First-principles data

* TiSi2 (Cmcm), off-center Ni on Ti's site: DFT (PBEsol) (remark: not checked against measurements) formation energy relative to that of Ni's most stable site (extreme Ti-rich limit, where a native defect costs no energy) 3.42 eV, formation energy relative to that of Ni's most stable site (extreme Si-rich limit, where a native defect costs no energy) 0.00 eV, formation energy relative to that of Ni's most stable site (chemical potentials midway between their two extremes) 1.53 eV
* Al3Nb (I4/mmm), Ni on Nb's site, D022 structure: RPBE (remark: not checked against measurements) formation energy relative to that of Ni's most stable site (extreme Al-rich limit, where a native defect costs no energy) 0.00 eV, formation energy relative to that of Ni's most stable site (extreme Nb-rich limit, where a native defect costs no energy) 2.25 eV, formation energy relative to that of Ni's most stable site (chemical potentials midway between their two extremes) 0.34 eV
* ZrSi$_{2}$ (zirconium disilicide) (#63), point defect Ni$_{Si}$, 4c Si position, closest atom Si at 2.39 Å: RPBE (remark: not checked against measurements) formation energy relative to that of Ni's most stable site (extreme Zr-rich limit, where a native defect costs no energy) 0.00 eV, formation energy relative to that of Ni's most stable site (extreme Si-rich limit, where a native defect costs no energy) 1.18 eV, formation energy relative to that of Ni's most stable site (chemical potentials midway between their two extremes) 0.00 eV
* RhAl (Pm-3m), Ni on Al's site: RPBE (remark: not checked against measurements; it's magnetic in only some functionals) formation energy relative to that of Ni's most stable site (extreme Rh-rich limit, where a native defect costs no energy) 0.00 eV, formation energy relative to that of Ni's most stable site (extreme Al-rich limit, where a native defect costs no energy) 1.88 eV, formation energy relative to that of Ni's most stable site (chemical potentials midway between their two extremes) 0.37 eV
* CoSi (cobalt monosilicide) (#198), point defect Ni$_{Si}$: r2SCAN meta-GGA (remark: not checked against measurements; it's magnetic in only some functionals) formation energy relative to that of Ni's most stable site (extreme Co-rich limit, where a native defect costs no energy) 0.00 eV, formation energy relative to that of Ni's most stable site (extreme Si-rich limit, where a native defect costs no energy) 3.19 eV, formation energy relative to that of Ni's most stable site (chemical potentials midway between their two extremes) 1.52 eV
* PtSi (platinum silicide) (#62), point defect Ni$_{Pt}$: DFT (PBEsol) (remark: not checked against measurements; the crystal distorts easily, so it may depend on the cell) formation energy relative to that of Ni's most stable site (extreme Pt-rich limit, where a native defect costs no energy) 0.00 eV, formation energy relative to that of Ni's most stable site (extreme Si-rich limit, where a native defect costs no energy) 0.00 eV, formation energy relative to that of Ni's most stable site (chemical potentials midway between their two extremes) 0.00 eV
* RuAl (ruthenium aluminide) (#221), point defect Ni$_{Ru}$: RPBE (remark: not checked against measurements) formation energy relative to that of Ni's most stable site (extreme Ru-rich limit, where a native defect costs no energy) 0.00 eV, formation energy relative to that of Ni's most stable site (extreme Al-rich limit, where a native defect costs no energy) 0.00 eV, formation energy relative to that of Ni's most stable site (chemical potentials midway between their two extremes) 0.00 eV
* RuSi (Pm-3m), Ni on Ru's site: DFT (PBEsol) (remark: not checked against measurements) formation energy relative to that of Ni's most stable site (extreme Ru-rich limit, where a native defect costs no energy) 0.66 eV, formation energy relative to that of Ni's most stable site (extreme Si-rich limit, where a native defect costs no energy) 0.00 eV, formation energy relative to that of Ni's most stable site (chemical potentials midway between their two extremes) 0.00 eV